| Crystal | Symmetry | Case | Method | Result | experimental value |
|---|---|---|---|---|---|
| ordered KTe₀.₅Se₁.₅ | P2₁/c | - | HSE06 | calculated least direct gap 2.43 eV | - |
| Mg₂TiS₄ (magnesium titanium sulfide) | Cmmm | - | r2SCAN | calculated least direct gap 0.84 eV | - |
| GaMoO₄ (gallium molybdenum oxide) | C2/m | - | HSE06 | calculated least direct gap 2.15 eV | - |
| Ta2NbO8 | P-1 | - | HSE06 | calculated least direct gap 4.08 eV | - |
| LiMnN (lithium manganese nitride) | P4/nmm | - | HSE06 | calculated least direct gap 1.95 eV | - |
| CuAu-ordered copper aluminium disulphide | - | no spin | r2SCAN+rVV10 | calculated least direct gap 1.97 eV | CuAlS2 (chalcopyrite, I-42d): band gap = 3.6 eV |
| α-quartz GeO2 | P3121 | - | r2SCAN+U | calculated least direct gap 4.28 eV | band gap = 6.6 eV (hexagonal, quartz type) |
| Cs3RbAu4 | P-3m1 | - | HSE06 | calculated least direct gap 2.59 eV; calculated band gap with spin-orbit coupling 2.41 eV | - |
| CaMg₂VO₄ (calcium magnesium vanadium oxide) | R3̄m | - | r2SCAN+U | calculated least direct gap 1.98 eV | - |
| PdHf₂O₆ (palladium hafnium oxide) | Pnma | - | HSE06 | calculated least direct gap 3.76 eV; density 9.27 g/cm³ | - |
| CdGeN2 | I-42d | - | HSE06 | calculated least direct gap 2.07 eV | - |
| Ba4CoFeN4 | P-1 | - | r2SCAN | calculated least direct gap 0.19 eV | - |
| Cs2Os2O3(PO4)2 | R32 | - | HSE06 | calculated least direct gap 2.27 eV; density 5.36 g/cm³; energy above competing phases -1 meV/atom | - |
| F₃GaO₄Te₂ | Pc | - | HSE06+D3 | calculated least direct gap 4.99 eV; density 4.65 g/cm³ | - |
| 1T-germanium disulphide | - | - | HSE06 | calculated least direct gap 2.00 eV; calculated band gap with spin-orbit coupling 1.36 eV | GeS2 (amorphous): optical gap = 3.07 eV |
| As₂MgO₈Sn | C2/m | - | HSE06 | calculated least direct gap 3.70 eV | - |
| CO₂Si₂ | P2₁ | - | r2SCAN+rVV10 | calculated least direct gap 2.58 eV | - |
| AlB₂O₆Y | C2/c | - | r2SCAN | calculated least direct gap 6.59 eV | - |
| Na₂NiBr₄ (sodium nickel bromide) | Pbam | - | HSE06 | calculated least direct gap 3.64 eV | - |
| MgGeTeO6 | P312 | - | r2SCAN+U+rVV10 | calculated least direct gap 3.65 eV | - |
| Br₃CCs₄N | R3m | - | HSE06 | calculated least direct gap 5.70 eV | - |
| CuGa₂RhS₅ (copper gallium rhodium sulfide) | Cm | - | r2SCAN+rVV10 | calculated least direct gap 0.89 eV | - |
| RbInO2 | I-42d | - | HSE06 | calculated least direct gap 3.18 eV | - |
| Ba3Re2O9 | C2 | - | HSE06 | calculated least direct gap 1.61 eV; density 7.68 g/cm³; energy above competing phases 6 meV/atom | - |
| Cr₅O₁₂ (chromium oxide) | R3̄c | - | r2SCAN+U | calculated least direct gap 1.88 eV | - |
| MgBe₂H₆ (magnesium beryllium hydride) | P2₁ | - | r2SCANh | calculated least direct gap 6.16 eV; density 1.04 g/cm³; energy above competing phases 9 meV/atom | - |
| SrZrO₃ (strontium zirconium trioxide) | C222₁ | - | r2SCAN | calculated least direct gap 3.99 eV | - |
| Zn2SnO4 | C2/m | - | r2SCAN+rVV10 | calculated least direct gap 1.91 eV | - |
| Sn2VO3(BO3) | P21 | - | r2SCAN+rVV10 | calculated least direct gap 0.98 eV | - |
| Sc3AsSe6 | F222 | - | r2SCAN+rVV10 | calculated least direct gap 0.52 eV | - |
| GeBO3 | Cm | - | HSE06 | calculated least direct gap 6.60 eV | - |
| GeMoO₆Ti | Pc | - | r2SCAN+U | calculated least direct gap 1.01 eV | - |